Computed values

According to HISS, CsAcTe2 (R-3m) has a calculated widest gap near the Fermi level of 2.763 eV and a calculated gap between filled and empty levels of 2.763 eV.
According to GGA-PBEsol, a neutral vacancy on the Co sublattice (next to 2 Fe and 6 Mn) in Co6FeMn5 (Cmmm, no. 65) (36-atom host supercell, chemical potentials taken from the elemental phases) has a formation energy of 2.00 eV.
At the r2SCAN+D3(BJ)-ATM level, the (0001) surface plane of IrSr6Ba8 (R-3, no. 148) (thickness t = 14.1 Å) shows a work function of 2.44 eV.
According to HSE, InTeS (P2_1/c, no. 14) (remark: doubtful: it includes the strain energy of another functional's geometry) has a formation energy of -0.41 eV/atom.
At the r²SCAN level, the (11-20) surface plane of ZrHfB4 (P6/mmm, no. 191) (thickness t = 9.4 Å) shows a work function of 4.10 eV.
According to r²SCAN, a neutral vacancy on the Se sublattice in ScYAsSe (R3m, no. 160) (52-site supercell) has a mean outward shift of the defect site's first shell of neighbours of 0.030 Å and a largest shift of a host atom of 0.077 Å.
According to GGA-PBEsol, Sn3Ge3Si (Cm, no. 8) has a formation energy of 0.06 eV/atom.
According to DD-RSH-CAM, a Co dopant on a Mn site in MnRb3H5 (I4/mcm, no. 140) (1 in every 4 substituted) (remark: not the ground state) has a calculated widest gap near the Fermi level of 5.307 eV, a calculated gap between filled and empty levels of 5.307 eV, a net spin moment of the cell of 18 μB and a largest spin moment on one atom of 3.977 μB.
At the PET-OMat-S (machine-learned potential) level, a Zn dopant on a Cu site in Cu2Au4Sr3 (C2/m, no. 12) (1 in every 6 substituted) shows a substitution energy of -0.40 eV.
At the HSE level, a neutral Na antisite on the Pb site (site 1 of 2) in Pb2NaKBr6 (R3, no. 146) (30-site supercell) (remark: doubtful) shows a net spin moment of the cell of 0.000 μB and a largest spin moment on one atom of 0.000 μB.
At the HSE12 level, a neutral Al antisite on the Nb site (site 3 of 3) in Al2CrNb3C2 (P3m1, no. 156) (32-site supercell) shows a density of states within about 0.4 eV of the Fermi level of 0.253 states/eV per atom.
According to HSE, a Eu dopant on a Ca site in Mg9Ca2Sr (R-3m, no. 166) (1 in every 8 substituted) has a density of states within about 0.4 eV of the Fermi level of 0.514 states/eV per atom, a spin polarisation near the Fermi level of -0.57 %, a net spin moment of the cell of 8.03 μB and a largest spin moment on one atom of 7.140 μB.
At the HISS level, Ga3MnCa3Ge2 (P-62m, no. 189) shows a net magnetic moment of 0.44 μB/atom.
According to PBEsol+U+SOC, a (001) thin film of ZnSr2Ba2 (thickness: approx. 13 Å, indexing: ordered cell) has a calculated band gap of 0.00 eV.
At the r²SCAN level, an Al dopant on a B site in Ir2BaBP (I4mm, no. 107) (1 in every 5 substituted) shows a density of states within about 0.4 eV of the Fermi level of 0.259 states/eV per atom.
At the PBEsol+DMFT level, a Mo dopant on a Ni site in hexagonal perovskite NiBaO3 (25% Mo substitution) shows a largest lasting moment of a d shell in the paramagnet of 1.790 μB and a largest instantaneous moment of a d shell of 1.866 μB.